| compound | system | functional | remark | areal density of O(film)–Ti(electrode) contacts [per nm²] | minimum distance between O in the film and Ti in the electrode [Å] | average O(film)–Ti(electrode) contact distance [Å] | areal density of Zr(film)–Ti(electrode) contacts [per nm²] | minimum distance between Zr in the film and Ti in the electrode [Å] | average Zr(film)–Ti(electrode) contact distance [Å] |
|---|---|---|---|---|---|---|---|---|---|
| short-circuited TiN(111)/Pca2_1-ZrO2(001)/TiN(111) heterostructure with each electrode terminated by its Ti plane | 8 cation planes thick, rock-salt TiN strained to fit the film, abrupt single-domain model, polarization counted from cubic fluorite, with 1/2 O removed and 1/2 F added for each outermost cation at its top interface, polarized toward the top interface, at the interface that the polarization points away from | r2SCAN+rVV10 | not checked against measurements | 22.5 | 2.08 | 2.15 | 25.0 | 2.92 | 3.44 |